PBEsol on HSE06 geometries run on polar orthorhombic HfO2 [Pca21, #29], vacancy–silicon defect pair (v_O–Si_Hf), charge -1, spin 1/2, on the O site with 3 Hf at a mean 2.10 Å, about C1 symmetry, nucleus: Hf with 6 O at 2.00 to 2.29 Å, 3.28 Å from the atom with the most spin (remark: the electron may be partly the host's own; the isotropic part lacks core polarization) finished: isotropic hyperfine coupling constant of ¹⁷⁷Hf = 38.4 MHz, ¹⁷⁷Hf anisotropic hyperfine parameter b (A∥ = a + 2b) = 3.61 MHz